[PBEsol+U+V] Ga2VO4 [Imma], element: V: average Hubbard interaction ⟨U⟩ by the linear-response (LR) method = 6.34 eV, metal–ligand Hubbard ⟨V⟩ (LR) = 0.83 eV, d-orbital contribution to the valence band maximum from PBEsol+U+V = 75 %
[PBEsol+U+V] thortveitite-type manganese(II) pyrovanadate, element: Mn: average Hubbard interaction ⟨U⟩ by the linear-response (LR) method = 7.26 eV, metal–ligand Hubbard ⟨V⟩ (LR) = 1.14 eV, d-orbital contribution to the valence band maximum from PBEsol+U+V = 24 %